orthorhombic ordered Mg₀.₇Zn₀.₃O (#47) by r²SCAN => formation enthalpy -2.5 eV atom⁻¹
beta-Sn (I41/amd) by r2SCAN+rVV10 => formation enthalpy 0.1 eV atom⁻¹ [measured: Sn (grey, Fd-3m): formation enthalpy -2.1 kJ/mol (relative to white Sn)]
ScTi3Sn7SbO16 (C2/m) by PBEsol => formation enthalpy -2.1 eV atom⁻¹
cubic palladium aluminum silicide PdAlSi (#216) by r²SCAN => formation enthalpy -0.5 eV atom⁻¹
luzonite-type Ga₀.₇₅Al₀.₂₅As by r2SCAN+rVV10 => formation enthalpy -0.5 eV atom⁻¹
TlMg7Zn6Te7Se7 (R3) by r²SCAN => formation enthalpy -0.9 eV atom⁻¹
orthorhombic barium tin sulfide Ba₂SnS₄ (#62) by r²SCAN => formation enthalpy -1.7 eV atom⁻¹
triclinic Ag₁₅Al₁₆BiS₂₄Te₈ (#1) by r2SCANh => formation enthalpy -0.8 eV atom⁻¹